Calculated properties

* H₃PO₄-promoted Si–N hydrolysis of the silicon nitride model cluster SiF₃-N(SiH₃)₂ in water, 3 extra explicit H2O, [etchant] = 1 M, associative pathway: PBE0-D3(BJ)/SMD//B3LYP-D4 (remark: this method missed its lab check) G_rel of the 4th TS (Si–N bond-breaking step, 25 °C, separated reactants as reference) 17.3 kJ/mol, ΔG(separated reactants → product complex) at 25 °C -11.4 kJ/mol
* zinc blende GaN with Er on 25% of the cation sites, stress-free, one quasi-random Ga36Er12N48 cell: DFT-PBEsol (remark: the same calculation in HSE06 missed its lab check; 4f levels left out) calculated energy gap (counting any defect levels) 1.75 eV
* isolated slab with 5 metal-atom layers built from bulk Fm-3m HfO₂ in the (111) orientation, H₂O coverage of 4 per 44 Å² on each side: r2SCAN on r2SCAN+rVV10 geometries (remark: the same calculation in r2SCAN+rVV10 missed its lab check; the film left that phase as it relaxed, and what it became depends on the search; the bare film was held to its symmetry) ΔE_ads per H₂O vs. the bare slab (exothermic if negative) -1.200 eV
* a-Al₂O₃ with a surface OH coverage of 7.2 per nm², reaction [CH3O3S]* + MoO2Cl2 → Cl* + [CH3O3S]MoO2Cl at a full inhibitor layer of methanesulfonic acid (bound by MeSO3H + OH* → CH3SO3* + H2O; 3.6 per nm²), less one molecule per cell,, at a gas pressure of 10 Pa, in a 1.11 nm² simulation cell: transition-state theory on r2SCAN+rVV10 (remark: not checked against measurements; one patch of a glass that a learned potential made; the slab has a lower form; with estimated vibrations) log10 of the prefactor of the reaction from the adsorbed state in s⁻¹ at 400 °C 13.2, log10[k(400 °C)/s⁻¹] for the adsorbed precursor state reacting -1.0